DFT results

Compound, System, Functional, Remark, "Hf 4f7/2 binding energy (referenced to the vacuum level of the adsorbate-free surface, calibrated to one measured line) [eV]"
hydroxyl-covered monoclinic HfO₂(-111) with OH densities of 2.3 nm⁻² (terminal) and 2.3 nm⁻² (bridging), "surface Hf atom (bonded to 6 O, and to O of the adsorbate; 1.5 Å below the adsorbate-free surface's top heavy atom; one of 2 alike) beside intact adsorbed Hf(OiPr)4, surface coverage 0.57 nm⁻²", HSE06 ΔSCF on r²SCAN+rVV10 geometries, "its lab check passed, but had no case like this; its calibration, in a metal, may not carry over; less sure for a transition metal in a compound", 21.35